First-principles data

[r²SCAN+rVV10] CuIn2Se4 (space group I-4), (100) face: ionization potential (IP) = 4.9 eV